First-principles data

Within r2SCAN+rVV10//rev-vdW-DF2, H atom transfer from adsorbed HCHO to the Al-terminated NiAl(100) surface, leaving HCO* (remark: not checked against measurements) is found to have a reaction energy E$_{rxn}$, non-interacting separate adsorbates of -0.28 eV. the reaction Cu(hfac)* + H* → Cu* + Hhfac* on Al/Cu-terminated θ-CuAl2(101) (Hhfac: hexafluoroacetylacetone (enol), hfac: hexafluoroacetylacetonate) was studied in rev-vdW-DF2 (remark: this method puts whole depositions too far uphill), where its reaction energy E$_{rxn}$, non-interacting separate adsorbates equals 0.51 eV. The reaction O-H* + SiH3(NiPr2) → O-SiH3* + HNiPr2 (first ligand exchange) on dried amorphous SiO2, with strained, exposed Si and 1.4 free OH per nm² (1.45 nm² cell) was studied in rev-vdW-DF2//r2SCAN+rVV10 (remark: not checked against measurements; one patch of a glass that a learned potential made), where its ΔE from infinitely separated reactants to infinitely separated products equals -0.76 eV, its E(separated products) − E(separated reactants) at the best site found equals -0.82 eV, its energy of the adsorbed products relative to the separated reactants, prior to desorption equals -1.41 eV and its ΔE$_{des}$ (gaseous product) equals 0.64 eV. the HCOOH* → COOH* + H* step on the (111) facet of Ir precovered with 1.9 hfac per nm² (1.61 nm² cell, hfac: hexafluoroacetylacetonate) was studied in r2SCAN+rVV10//rev-vdW-DF2 (remark: not checked against measurements), where its reaction energy E$_{rxn}$, non-interacting separate adsorbates equals -0.77 eV.